DFT results

1. transition state for the gas-phase protolysis reaction WBr5 + HCOOH → W(HCOO)Br4 + HBr, reaction path with spin multiplicity 2: ωB97X-D3(BJ) W-Br distance (breaking bond) 2.80 Å, W-Br Mayer bond order (breaking bond) 0.41, H-O distance (breaking bond) 4.16 Å, H-O Mayer bond order (breaking bond) 0.00, W-O distance (forming bond) 1.86 Å, W-O Mayer bond order (forming bond) 1.11
2. product complex for the gas-phase ligand-exchange reaction WH3Br2 + SiH4 → WH4Br + SiH3Br, spin-1/2 state: ωB97X-D3(BJ) W-Br distance (bond that the reaction breaks) 2.81 Å, W-Br Mayer bond order (bond that the reaction breaks) 0.32, Si-H distance (bond that the reaction breaks) 2.26 Å, Si-H Mayer bond order (bond that the reaction breaks) 0.11, W-H distance (bond that the reaction forms) 1.70 Å, W-H Mayer bond order (bond that the reaction forms) 0.85